Task: estimate the r2SCAN meta-GGA result for HfTa4Ti3Si4 [Amm2].
Answer: bulk modulus 186 GPa

Q: What does PET-MAD-S 1.6 (machine-learned potential) give for CsTaSBr4 [C2]?
A: The bulk modulus is 11 GPa.

Q: What does PET-OMAD-S+D3(BJ) (machine-learned potential) give for Sc2AsPS8 [P1]?
A: The bulk modulus is 31 GPa.

Q: What does WC give for SrLaZn2Si2 [P-3m1]?
A: The bulk modulus is 68 GPa.